## amorphous SiO2 with 4.1 OH per nm², band of the O-H stretch of hydrogen-bonded OH bonded to Si (the lower in wavenumber of 2 such; one mode per cell) at the reacting site before the step (O)2Hf(NEtMe)2* + H2O → (O)2Hf(NEtMe)(OH)* + HNEtMe (earlier: Hf(NEtMe)4 binds at O-H and loses NEtMe as HNEtMe, then the grafted group loses NEtMe as HNEtMe to another O-H), 1.5 nm² cell
rev-vdW-DF2 results
remark: such values missed their lab check in r2SCAN+rVV10; one small patch, and a learned potential made the glass
harmonic normal-mode frequency: 3343 cm^-1